Computed values

wurtzite AlN in P63mc, Li on Al's site next to a vacancy of N, charge +2, spin 1/2, about Cs symmetry, nucleus: Al with 4 N at 1.89 to 1.90 Å, 2.87 Å from the atom with the most spin by PBEsol on HSE06 geometries -> ²⁷Al nuclear quadrupole coupling constant (NQCC) 1.46 MHz, site spin magnetisation (Voronoi-cell integration) -0.002 electrons
alpha-aluminum oxide, complex formed by a Cl atom occupying an O lattice site and a Hf atom occupying an Al lattice site, charge +1, spin 1/2, about C1 symmetry, nucleus: Al with 6 O at 1.84 to 2.00 Å, 3.48 Å from the atom with the most spin by r²SCAN on HSE06 geometries -> ²⁷Al nuclear quadrupole coupling constant (NQCC) -4.49 MHz, site spin magnetisation (Voronoi-cell integration) 0.006 electrons